First-principles data

The recoil ejection of Hf(NH3) from the surface of aminated monoclinic HfO2(001), with 3.8 bridging NH2 and 3.8 bridging OH per nm², then modified (added HF: 0.9 per nm²) (kick along the outward normal to the group Hf(NH3) as a whole, which has 5 Hf-O and 1 Hf-F bonds to the surface and whose Hf lies 2.72 Å below the highest atom, 1.06 nm² cell at 0 K, one trajectory after a recoil of 19.27 eV, the departing fragment being the kicked atoms with any ligands that hung on them, less any that have broken away) was studied in r2SCAN molecular dynamics (remark: may be off, as the trajectory didn't conserve energy well), where its rise of the departing fragment (at 11.8 fs) equals 0.51 Å, its rise of the departing fragment (at 25.3 fs) equals 1.04 Å, its rise of the departing fragment (at 38.8 fs) equals 1.52 Å, its rise of the departing fragment (at 55.3 fs) equals 2.03 Å, its rise of the departing fragment (at 74.8 fs) equals 2.52 Å and its rise of the departing fragment (at 98.8 fs) equals 3.00 Å.